[RPBE on r²SCAN geometries] substitutional Re on the Cu site in amorphous Cu₅₀Zr₅₀, sample mean, one value per site (remark: not checked against measurements; a learned potential made the glass; some hops end in hardly any well; only 1 site gave a value; sites were chosen for an easy hop of the host's atom): energy barrier for hopping into an adjacent Cu vacancy = 0.59 eV